According to r2SCAN+rVV10, orthorhombic Tl2HgI4 in Pnma has a net moment of 0.00 μB/atom.
At the HSE06, on r2SCAN+rVV10's cells level, orthorhombic Ba4AsCl5 in Immm shows a slope of the HSE06 band gap with pressure of -53 meV per GPa and a HSE06 gap's slope with the logarithm of the volume of 1.52 eV.
According to r2SCAN meta-GGA, LaRe2Si2 in Imma has a net moment of 0.00 μB/atom.
At the HSE06 hybrid DFT level, CsBi(SO4)2 in P-3 shows a theoretical band gap of 6.09 eV.